First-principles data

[DFT-PBEsol] Li2ZrMoO6 (R3, No. 146): calculated band gap = 2.55 eV
[HSE06@PBE] CdIn2Te4 (Ama2, No. 40): calculated band gap = 0.97 eV [experiment: CdIn2Te4 (I-4): band gap = 1.15 eV (indirect)]
[DFT-PBE] YScAlN3 (C2/m, No. 12): calculated band gap = 0.39 eV
[HSE06+D3(BJ)] GeS2 (Ibam, No. 72), +2.4% (001) biaxial strain, out-of-plane dimension fixed: calculated band gap = 3.20 eV [experiment: unstrained GeS2 (phase not stated): band gap = 3.4 eV]
[r²SCAN+D3(BJ)] GaBNAs (P-6m2, No. 187), at p = 0.5 GPa: calculated band gap = 0.19 eV
[PBE0@PBE] Ge2BiSb3Te8, nanosheet, under an in-plane biaxial strain of +1.5%: calculated band gap = 1.12 eV
[DFT-PBE] Nb2O5 (Pmmn): calculated band gap = 2.22 eV [experiment: Nb2O5 (orthorhombic, Pbam): band gap = 3.5 eV]
[DFT (LDA)] Cd2Ta3 (P4/mbm): calculated band gap = 0.00 eV
[WC] ordered Hf0.25Zr0.75C (Pm-3m, No. 221), +1% strain applied along the [111] axis: calculated band gap = 0.00 eV
[HSE06@PBE] ordered In0.75Ga0.125Al0.125N (P3m1, No. 156), -3% strain applied along the [0001] axis: calculated band gap = 1.40 eV
[rSCAN] ordered SnS0.25Se0.25Te0.5 (Pm, No. 6), at the lattice parameters of Pb4SSeTe2: calculated band gap = 0.60 eV
[RPBE] Ba3Zr3Sn2C2 (P-4m2, No. 115): calculated band gap = 0.00 eV
[DFT-HSE06] ordered In0.5Ga0.25Al0.25N (Pm, No. 6): calculated band gap = 1.90 eV
[HSE03] BaZnOSe (Pm), -3% biaxial strain in the (001) plane: calculated band gap = 1.49 eV
[revPBE] CuCr2S4 (P2/m, No. 10): calculated band gap = 0.00 eV [experiment: CuCr2S4 (spinel, Fd-3m): band gap = 0 eV (metallic, no gap)]
[r²SCAN+SOC] Ba2TaSnO6 (P4/mmm, No. 123), +4.5% (001) biaxial strain: calculated band gap = 0.00 eV